[PBEsol+D3(BJ)] Sr2MgS3 in P-3m1, (10-10) face, 14.0 Å film: CBM depth below vacuum = 2.81 eV
[r2SCAN+D3(BJ)] arsenious oxide, 2D sheet: CBM depth below vacuum = 2.12 eV
[HSE06] Ag2GeS2Te in Imm2, (010) surface, 17.8 Å film: CBM depth below vacuum = 4.47 eV
[r2SCAN+rVV10] Zn2HfO4 in Pbam, (010) face, 14.4 Å film: CBM depth below vacuum = 2.86 eV